DFT results

Task: estimate the PBEsol result for the calcium indium gold nitride Ca4InAuN2 [Amm2] (remark: doubtful: differences from other cells or methods may come from unequal k-meshes, smearings or other settings).
Answer: shear modulus (Hill average) 26.89 GPa, Young's modulus (Hill average) 69.22 GPa, Poisson's ratio (Hill average) 0.287, longitudinal speed of sound in a polycrystal 4.202 km/s, transverse speed of sound in a polycrystal 2.297 km/s and elastic Debye temperature 279.2 K

Task: estimate the GFN1-xTB (tight binding) result for the indium gallium aluminum phosphide In3Ga2AlP6 [P3m1].
Answer: shear modulus (Hill average) 29.85 GPa, Young's modulus (Hill average) 78.48 GPa, elastic constant C11 111.2 GPa, elastic constant C12 52.06 GPa, elastic constant C13 43.61 GPa and elastic constant C33 134.2 GPa